## Mn2P2O7 (#14)
r2SCAN+U results
elastic constant C44: 61.8 GPa
elastic constant C55: 72.8 GPa
elastic constant C66: 69.0 GPa
elastic constant C15: 4.4 GPa
elastic constant C25: 0.7 GPa
elastic constant C35: 21.1 GPa

## monoclinic GdAl3(BO3)4 (#5)
r2SCAN results
elastic constant C46: 12.3 GPa

## NiPS4 (C2/m)
r2SCAN+rVV10 results
elastic constant C44: 59.5 GPa
elastic constant C55: 36.8 GPa
elastic constant C66: 19.3 GPa
elastic constant C15: -11.7 GPa
elastic constant C25: -14.1 GPa
elastic constant C35: -55.6 GPa

## ordered SrSn0.25Si0.75 (#25)
r2SCAN results
elastic constant C44: 27.7 GPa
elastic constant C55: 26.7 GPa
elastic constant C66: 44.5 GPa

## TaGaAs (P4/nmm)
r2SCAN results
elastic constant C11: 240 GPa
elastic constant C12: 134 GPa
elastic constant C13: 81.1 GPa
elastic constant C33: 311 GPa
elastic constant C44: 81.8 GPa
elastic constant C66: 148 GPa

## C16H16N2O4Zn (#13)
r2SCAN+rVV10 results
elastic constant C46: 1.1 GPa

## Al2Si4O10(O2) (P-1)
r2SCAN+rVV10 results
elastic constant C44: 28.3 GPa
elastic constant C55: 14.5 GPa
elastic constant C66: 76.0 GPa
elastic constant C14: -2.0 GPa
elastic constant C15: 4.3 GPa
elastic constant C16: 6.6 GPa

## La2CrSbO7 (#74)
r2SCAN+U results
elastic constant C11: 301 GPa
elastic constant C12: 103 GPa
elastic constant C13: 124 GPa
elastic constant C22: 304 GPa
elastic constant C23: 121 GPa
elastic constant C33: 276 GPa